DFT results

Task: estimate the ωB97X-D3(BJ) result for the transition state of the gas-phase reaction HfCpCl3 + cyclo[OSiH2OSiH2OSiH2] → Hf(OSiH2OSiH2OSiH2Cl)CpCl2 (singlet path; second reactant: a molecular model of a siloxane ring of three Si; surface modeled: silica).
Answer: modulus of the imaginary frequency ω‡ 101 cm-1 and overall charge on the first reactant's atoms by Hirshfeld (stockholder) partitioning 0.14 e

Task: estimate the r²SCAN+rVV10 result for the etch step (*Si)GeHCl2 + HF(g) → *SiH + GeHCl2F(g) (HF breaking the last Ge-Si back bond) on H-terminated Si(111) (one H per surface Si atom) (in-plane cell area of 1.15 nm²) (remark: its k-points omit Γ, so the gap may be too wide).
Answer: slab valence band maximum (VBM) including surface states, relative to vacuum, before reaction -5.54 eV, lowest unoccupied level of the slab relative to the vacuum level before reaction -4.11 eV and top of the slab's occupied states relative to vacuum at the end of the step, with any evolved gas removed -5.05 eV

Task: estimate the PBEsol ΔSCF on r²SCAN+rVV10 geometries result for a C atom (in CH3Cl2Si; bonded to 3 H and Si) of reacted SiMeCl3 (split into CH3Cl2Si (on Co and Si) and Cl (on Co and Si)) on bare CoSi2(111) slab whose topmost trilayer is Si–Co–Si (θ = 0.91 nm⁻²) (remark: not checked against measurements; other products may be lower).
Answer: core-level C 1s binding-energy shift (relative to C bonded to 3 H and Si in gaseous SiMeCl3, after adding the adsorbate-free surface's work function) -1.84 eV

Task: estimate the r²SCAN with semicore states result for a Ga atom (bonded to 5 O at 1.86 to 2.01 Å) in amorphous GaZnO_x (Ga/Zn = 2/1) (defect-free, melt-quenched sample 1) (remark: such values missed their lab check; a learned potential made the glass; the sign means little, as η is near 1).
Answer: NQCC C_Q for Ga-71 -15.1 MHz

Q: What does HSE06 on r²SCAN+rVV10 geometries give for layered hexagonal GaN (layers constrained to be planar) with 16.7% of all cations replaced by Sc, exclusively in alternate basal planes (no external stress, supercell composition Ga40Sc8N48) (remark: this method missed its lab check)?
A: The calculated energy band gap (counting any defect levels) is 2.45 eV.

Task: estimate the rev-vdW-DF2 result for the sublimation 1/3 Cu3(C5HF6N2)3(s) → CuC5F6HN2(g) (C5HF6N2 has SMILES FC(F)(F)c1cc(C(F)(F)F)[n-]n1) (molecular crystal, space group P-1, Z = 2 in the primitive cell) (remark: this method missed its lab check on differences between like compounds; probably too high, as the crystal has no thermal expansion or disorder; a very soft mode may overstate the entropy and pressure).
Answer: sublimation entropy ΔS_sub at 298 K and 1 bar 239 J/(mol K)

Task: estimate the DFT-r2SCAN result for a Zn atom (bonded to 4 O; to 5 O without the defect; 2.67 Å from the defect) at an O vacancy (charge 0; the missing O was bonded to 2 Ga and 1 Zn; nearest metals Ga at 2.3 Å, Zn at 2.7 Å, Ga at 3.1 Å, Ga at 3.2 Å and Zn at 3.5 Å) in InGaZnO4 in the amorphous phase (remark: not checked against measurements; a learned potential made the glass; includes a lasting rearrangement of the glass; with the core hole its sign may differ).
Answer: initial-state Zn 1s core-level binding energy shift relative to the Zn average in the defect-free film -0.04 eV and initial-state Zn 1s core-level binding energy shift relative to the same atom in the defect-free structure -0.08 eV

Task: estimate the PBE0-D3(BJ)//ωB97X-D3(BJ) result for the gas-phase dissociative ionization e⁻ + Et2S2 → CH3CH2SS + C2H5⁺ + 2 e⁻ (parent molecule: diethyl disulfide) (remark: not checked against measurements).
Answer: thermochemical threshold Eth(0 K) 10.53 eV

Q: What does collision-limit rate theory on ωB97M-V//ωB97X-D3(BJ) give for the gas-phase ligand exchange ZrCl4 + AlI3 → ZrCl3I + AlClI2 (remark: not checked against measurements; no saddle was found, and the real rate may be far lower)?
A: The common logarithm of an upper bound on the second-order rate coefficient in cm³ molecule⁻¹ s⁻¹ at 100 °C in the infinite-pressure limit is -9.9, the common logarithm of an upper bound on the second-order rate coefficient in cm³ molecule⁻¹ s⁻¹ at 200 °C in the infinite-pressure limit is -9.8, the common logarithm of an upper bound on the second-order rate coefficient in cm³ molecule⁻¹ s⁻¹ at 300 °C in the infinite-pressure limit is -9.7 and the common logarithm of an upper bound on the second-order rate coefficient in cm³ molecule⁻¹ s⁻¹ at 400 °C in the infinite-pressure limit is -9.7.

Task: estimate the PBE0-D3(BJ) result for the gas-phase reaction MoO2F2 + NH3 → MoO2F(NH2) + HF (remark: not checked against measurements).
Answer: ΔH_rxn at 298 K 36.7 kJ mol⁻¹ and reaction entropy at a temperature of 298 K and a pressure of 1 bar -3 J/(mol K)

Q: What does DFT-r2SCAN give for Ta on Si's site in 4H-SiC [P63mc] (on the quasi-cubic site of Si, net spin 1 μB at charge 0 and 2 μB at charge -1) (remark: one charge would lose its carrier to a band)?
A: The mass-weighted structural difference ΔQ = (Σ mi ΔR_i²)^½ between charge states 0 and -1 is 1.96 amu^½ Å and the maximum atomic displacement between charge states 0 and -1 is 0.13 Å.

Task: estimate the DD-PBE0 on HSE06 geometries result for As on Si's site in alpha-quartz SiO2 [P3221] (charge 0, spin 1/2, about C2 symmetry, nucleus: As with 4 O at 1.74 to 1.82 Å, part of the defect and with the most spin) (remark: this charge is never the stable one; the isotropic part lacks core polarization).
Answer: ⁷⁵As isotropic hyperfine coupling constant a_iso 4195 MHz and b(⁷⁵As) (anisotropic hf term, A∥ = a + 2b) 97.7 MHz

Task: estimate the RPBE//rev-vdW-DF2 result for the reaction RhH(PF3)4(g) + AlH3(N(CH3)3)(g) → RhAl(s) + N(CH3)3(g) + 4 PF3(g) + 2 H2(g) (remark: this method missed its lab check, putting depositions too far uphill).
Answer: electronic reaction energy ΔEr -0.79 eV, Gibbs free energy change at 200 °C for gaseous reactants and products each at 1 bar -4.47 eV, Gibbs free energy change at 300 °C for gaseous reactants and products each at 1 bar -5.17 eV and Gibbs free energy change at 400 °C for gaseous reactants and products each at 1 bar -5.85 eV

Task: estimate the transition-state theory with Eckart tunneling on ωB97M-V//ωB97X-D3(BJ) result for MoOF4 + BH3 → MoH(BH2O)F4 (addition, gas phase) (remark: not checked against measurements; may be far slower at low pressure).
Answer: high-pressure-limit log₁₀(reaction efficiency per collision) at 100 °C -7.8, high-pressure-limit log₁₀(reaction efficiency per collision) at 200 °C -6.9, high-pressure-limit log₁₀(reaction efficiency per collision) at 300 °C -6.4 and high-pressure-limit log₁₀(reaction efficiency per collision) at 400 °C -6.0

Q: What does r²SCAN ΔSCF on r²SCAN+rVV10 geometries give for a surface Ru atom (bonded to 9 Ru, and to Cl of the adsorbate; level with the adsorbate-free surface's top heavy atom; one of 3 alike) beside reacted SiMe3Cl (split into C3H9Si (on Ru) and Cl (on Ru)) on clean (0001) surface of ruthenium (θ = 0.99 nm⁻²) (remark: its lab check passed, but had no case like this; other products may be lower)?
A: The Ru 3d5/2 BE (vs. EF, one-point calibration to experiment) is 279.71 eV, the XPS chemical shift of Ru 3d5/2 from the substrate component is -0.28 eV, the initial-state part of BE(Ru 3d5/2) − BE(substrate Ru 3d5/2) is -0.21 eV and the final-state contribution to the Ru 3d5/2 core-level shift relative to the substrate peak is -0.07 eV.

Task: estimate the PBEsol ΔSCF on r²SCAN+rVV10 geometries result for a Cl atom (bonded to Mo, and to Ir of the surface; Cl-Mo 2.57 Å, Cl-surface Ir 2.38 Å; one of 2 alike) of intact adsorbed MoOCl4 on clean (111) surface of iridium (θ = 0.98 nm⁻²) (remark: its lab check passed, but had no case like this; partly dissociated, with a bond stretched by over 18%; at best metastable, as a reacted form is lower).
Answer: Cl 2p3/2 BE (vs. EF, one-point calibration to experiment) 198.16 eV